Ta2N (space group P-31m, no. 162), vacancy-mediated Cr diffusion, substituting for Ta, as a complex with a vacant Ta site
functional: optB86b-vdW on r²SCAN geometries
local magnetic moment on Cr in the transition state: 0 Bohr magnetons

IrAl (space group Pm-3m, no. 221), vacancy-mediated Si diffusion, substituting for Ir, as a complex with a vacant Ir site
functional: DFT-r2SCAN
silicon Bader net charge in the minimum-energy state: -0.60 e
Si magnetic moment in the lowest-energy configuration: 0 Bohr magnetons
ΔV_rel (ground state): -2.7 Å³
shortest Si–Al interatomic distance in the most stable configuration: 2.56 Å
shortest Si–Ir interatomic distance in the most stable configuration: 2.66 Å

reaction Al(CH2CHCH2)(N(CH3)2)2* → Al(N(CH3)2)2* + CH2CHCH2* on Al-terminated Ni2Al3(10-11)
functional: harmonic transition-state theory on r²SCAN+rVV10//rev-vdW-DF2
remark: the same calculation in rev-vdW-DF2 missed its lab check on barriers; the barrier may be too low, as DFT didn't follow the whole path; the barrier may be far too high, as the path may not begin at the reactant's lowest pose
decadic logarithm of the forward rate coefficient in s⁻¹ at 200 °C: 6.1
decadic logarithm of the forward rate coefficient in s⁻¹ at 300 °C: 7.5
decadic logarithm of the forward rate coefficient in s⁻¹ at 400 °C: 8.5
log10 of the reverse reaction rate per site in s⁻¹ at unit coverages and 300 °C: 4.1
log10 of the fraction of gas-phase collisions with the surface that lead to reaction at 300 °C: 0.0

w-AlN, (Hf_Al + Si_Al) complex, charge +1, spin 1/2, about C1 symmetry, nucleus: Si with 4 N at 1.73 to 1.78 Å, part of the defect, 3.25 Å from the atom with the most spin
functional: DFT-HSE06
remark: sensitive to the k-mesh
spin-up minus spin-down electron count in the atom's Voronoi cell: 0.018 electrons
integrated s spin density inside the atomic PAW sphere: 0.008 electrons
p-orbital spin population in the atom's PAW sphere: 0.008 electrons
d-projected spin magnetization within the atom's PAW sphere: 0.002 electrons

amorphous indium gallium zinc oxide with an atomic ratio of In:Ga:Zn = 1:3:2, In atom (with a share of the trapped electrons; neighbours O at 2.16, 2.25, 2.27 and 2.28 Å; nearest metal Zn at 2.72 Å; 1.8 Å from the defect) at an O vacancy (charge 0; the missing O was bonded to 2 In and 2 Zn; nearest metals Zn at 1.4 Å, In at 1.8 Å, Zn at 2.3 Å, In at 3.1 Å and Zn at 3.2 Å)
functional: DFT-r2SCAN
remark: such values missed their lab check, which had only other elements; a learned potential made the glass
¹¹⁵In NMR quadrupolar coupling parameter C_Q: -319 MHz
asymmetry parameter η of the electric field gradient tensor: 0.85

bare (-111) surface of monoclinic ZrO2, intact adsorbed HfI4, adsorption density 0.75 nm⁻²
functional: r²SCAN on r²SCAN+rVV10 geometries
adsorbate-induced vacuum level shift relative to the adsorbate-free surface: 1.01 eV

tetragonal SrTiO3, Cd_Ti defect, charge -1, spin 1/2, about C1 symmetry, nucleus: O with 1 Ti at 1.81 Å, 1 Cd at 2.14 Å and 4 Sr at 2.58 to 3.04 Å, 5.01 Å from the atom with the most spin
functional: r²SCAN on HSE06 geometries
remark: this charge is never the stable one; some of the distortion may be the host's own; in a test radical the isotropic part was over 25% off the all-electron value
isotropic ¹⁷O hyperfine constant A_iso: -5.65 MHz
axial component of the ¹⁷O hyperfine tensor, (A∥ − A_iso)/2: -3.02 MHz

o-HfO2 (space group Pca2_1, no. 29), (Sc_Hf + Ta_Hf) complex, charge +1, spin 1/2, about C1 symmetry, nucleus: O with 3 Hf at 2.04 to 2.15 Å, 2.75 Å from the atom with the most spin
functional: DD-PBE0 on HSE06 geometries
remark: the electron may be partly the host's own
isotropic ¹⁷O hyperfine constant A_iso: -4.80 MHz
axial component of the ¹⁷O hyperfine tensor, (A∥ − A_iso)/2: -4.79 MHz
electric quadrupole interaction constant eQV_zz/h of O-17: 2.30 MHz
spin-up minus spin-down electron count in the atom's Voronoi cell: 0.025 electrons

(101) surface of α-cristobalite SiO2 with 4.9 Q³ silanols/nm², band of the rock of CH3 bonded to Si (mixed with the antisymmetric Si-C stretch of CH3 bonded to Si; the 3rd highest in wavenumber of 3 such; one mode per cell) at the reacting site before the step O-SiMe3* + WF6 → O-WF5* + SiMe3F (earlier: SiMe3(NMe2) binds at O-H and loses NMe2 as HNMe2), 1.6 nm² supercell
functional: DFT-PBEsol
remark: such values missed their lab check in r2SCAN+rVV10
harmonic frequency: 670 cm⁻¹

H-covered Si(001)-2×1, band of the Ge-B stretch of BH2 bonded to two Ge (the lower in wavenumber of 2 such; one mode per cell) at the reacting site after the step BH3(g) + H* → BH2* + H2(g) (at a surface Ge atom next to Ge), 2.4 nm² cell
functional: DFT-PBEsol
remark: the product may have lower forms
mean internuclear distance r of the bonds taking part in the stretch: 2.165 Å

amorphous indium gallium zinc oxide with an atomic ratio of In:Ga:Zn = 2:3:1, O atom (bonded to 4 In; 3.43 Å from the defect) at interstitial H (charge -1; as a hydroxyl; nearest metals In at 2.6 Å, In at 2.7 Å, In at 2.7 Å, In at 2.8 Å and In at 2.9 Å)
functional: LAK on r²SCAN geometries
remark: such values missed their lab check; a learned potential made the glass; it may ionize in a larger cell; metals trap two of the electrons, and in HSE06 such forms are almost never as stable as charge +1; includes a lasting rearrangement of the glass
¹⁷O quadrupolar coupling constant C_Q: -1.68 MHz

near-interface Ga dangling bond (N3 backbonds) + OH, SiO2 on polar Al0.25Ga0.75N, site in Al0.25Ga0.75N, distance to interface 1 = 0.6 Å, Al0.25Ga0.75N(0001) metal face next to SiO2
functional: DFT-HSE06
remark: one site in one model
M_tot (spin) for charge state +1: 1 Bohr magnetons
peak single-atom spin from Hirshfeld population analysis, on O, in the +1 charge state: 0.44 Bohr magnetons

free-standing (100) slab of polar orthorhombic (Pca21) HfO2 with 6 cation layers, polar axis c, 1×2 cell, bare, 1 Al for Hf and 1 F for O per 51 Å² cell, dopants in the second cation layer
functional: PBEsol on r²SCAN+rVV10 geometries
remark: the same calculation in r2SCAN+rVV10 missed its lab check; includes a lasting rearrangement of the host; the doped film is only metastable with the dopants in the middle; includes a rearrangement of a face with the dopants in the middle
solute segregation energy E_segr from the film's mid-thickness (negative for favourable segregation): -0.569 eV per Al

InF3 (01-12) surface, reaction In* + 3 F* + CF3COOH(g) → In vacancy + InF2(CF3COO)(g) + HF(g) at a top In atom (originally bonded to 6 F), surface unit cell of 1.17 nm²
functional: RPBE//r²SCAN+rVV10
remark: r2SCAN+rVV10 missed its lab check on which materials etch
overall reaction energy per atom removed: 2.99 eV

reaction Ni(EtCp)2* + H* → Ni(EtCp)* + EtCpH* on Ni/Si-terminated NiSi(111) precovered with 2.6 H per nm², 1.54 nm² cell, EtCpH: 1-ethylcyclopentadiene
functional: harmonic transition-state theory on rev-vdW-DF2
remark: this method missed its lab check on clean surfaces' barriers; the layer rearranges into a higher form than its reference, and a lower one may exist; the barrier may be too low, as DFT didn't follow the whole path; DFT didn't follow the whole path; the saddle is mainly another motion than the bond's breaking; may be too fast, as any rise to the separated fragments isn't counted
log10 of the forward rate constant in s⁻¹ at 200 °C, per site at unit coverages: 0.6
log10 of the forward rate constant in s⁻¹ at 300 °C, per site at unit coverages: 2.8
log10 of the forward rate constant in s⁻¹ at 400 °C, per site at unit coverages: 4.4

the reaction N2H4* → NH2NH* + H* on Ru(0001) precovered with 2.0 tmm per nm², 1.02 nm² cell, tmm: trimethylenemethane
functional: harmonic transition-state theory on rev-vdW-DF2
remark: this method missed its lab check on clean surfaces' barriers
decadic logarithm of the forward rate coefficient in s⁻¹ at 200 °C: 7.7
decadic logarithm of the forward rate coefficient in s⁻¹ at 300 °C: 8.7
decadic logarithm of the forward rate coefficient in s⁻¹ at 400 °C: 9.4
log10 of the reverse reaction rate per site in s⁻¹ at unit coverages and 300 °C: 0.1

reactant complex of the gas-phase protolysis TiCp(OH)2Cl + H2O → TiCp(OH)3 + HCl, singlet state
functional: PBE0-D3(BJ)//ωB97X-D3(BJ)
remark: not checked against measurements
relative enthalpy at 298 K (vs. separated reactants): -32.6 kJ/mol

reaction Cu(P(CH3)3)(acac)* → Cu(P(CH3)3)* + acac* on Al-terminated θ-CuAl2(001) precovered with 8.2 O per nm², 1.83 nm² cell, acac: acetylacetonate
functional: harmonic transition-state theory on r²SCAN+rVV10//rev-vdW-DF2
remark: the same calculation in rev-vdW-DF2 missed its lab check on clean surfaces' barriers; the layer has a lower arrangement that the search missed; the saddle has no imaginary mode on a rigid slab; the surface itself rearranges; counts from the reactant's rearranged layer; the search may have missed a lower arrangement of the layer; any barrier to entering the layer is left out; the saddle is mainly another motion than the bond's breaking
log10 of the reactive sticking coefficient at 300 °C, neglecting site blocking by the layer: 0.0

the reaction SiH3Cl* → SiH2Cl* + H* on Si-terminated IrSi(011) (axes b < a < c) precovered with 19.1 Ir per nm², 1.57 nm² cell
functional: harmonic transition-state theory on r²SCAN+rVV10//rev-vdW-DF2
remark: the same calculation in rev-vdW-DF2 missed its lab check on clean surfaces' barriers; the saddle is mainly another motion than the bond's breaking
log10 of the fraction of gas-phase collisions with the surface that lead to reaction at 300 °C: 0.0

Si–C bond cleavage in the SiC or SiCO cluster model Si(OH)2F-CH2SiH3 by H3PO4 in aqueous solution, extra explicit waters: 3, etchant: 1 M, mechanism: associative
functional: ωB97M-V/SMD//B3LYP-D4
remark: this method missed its lab check
G_rel of the reactant complex (RC) at 25 °C, with the infinitely separated reactants set to zero: 26.5 kJ/mol
Gibbs free energy of the first transition state (Si-O bond formation) relative to the separated reactants at 25 °C: 43.1 kJ/mol
G(adduct intermediate) − G(separated reactants) at 25 °C: 41.0 kJ/mol
ΔG(TS2) vs. separated reactants (Si–C scission, 2 H transfers, 25 °C): 165.1 kJ/mol
product-complex free energy at 25 °C, referenced to the free reactants: -52.1 kJ/mol

amorphous indium gallium zinc oxide with an atomic ratio of In:Ga:Zn = 3:2:1, Ga atom (neighbours O at 1.83, 1.83, 1.86 and 1.92 Å; nearest metal Zn at 2.90 Å; 2.47 Å from the defect) at interstitial H (charge +1; as a hydroxyl; nearest metals Ga at 2.5 Å, In at 2.6 Å, Ga at 2.6 Å, In at 2.7 Å and In at 2.8 Å)
functional: LAK ΔSCF on r²SCAN geometries
remark: not checked against measurements; a learned potential made the glass; without the cell's charged background, about 0.2 eV higher per unit of positive charge
Ga 2p XPS binding energy shift vs. the mean over Ga atoms in the defect-free film: -0.08 eV

a 5-atom Re cluster on bare β-Mo2N(001), lowest heaped or upright form
functional: DFT-PBEsol
minimum intra-cluster Re-Re bond length: 2.43 Å
nearest-neighbor distance to a surface N atom: 2.03 Å
cluster net charge from Bader analysis: -0.30 e
ms of the cluster (Hirshfeld, net): 0.0 Bohr magnetons
adhesion energy of the cluster to the support, without cluster relaxation energy (positive = attractive): 15.99 eV

amorphous indium gallium zinc oxide with an atomic ratio of In:Ga:Zn = 1:4:1, O atom (bonded to 2 In and 1 Ga; 3.13 Å from the defect) at an O vacancy holding two H (charge 0; as two H on metals; the missing O was bonded to 3 Ga; nearest metals Ga at 2.1 Å, Ga at 2.3 Å, Ga at 2.9 Å, Zn at 3.0 Å and Ga at 3.2 Å)
functional: DFT-r2SCAN
remark: such values missed their lab check; a learned potential made the glass; includes a lasting rearrangement of the glass
¹⁷O quadrupolar coupling constant C_Q: 5.50 MHz
asymmetry parameter η of the electric field gradient tensor: 0.13

gas-phase dissociative electron attachment e⁻ + Mg(OH)(Me-amd) → Mg(Me-amd)⁻ + OH, Me-amd: N,N'-dimethylacetamidinato
functional: ωB97M-V//ωB97X-D3(BJ)
remark: not checked against measurements
thermodynamic threshold energy at 0 K: 4.41 eV